Computed values

We ran HSE on triclinic Al₂ZnP₂I₂ (space group P1, no. 1) and found that its theoretical bandgap is 1.58 eV.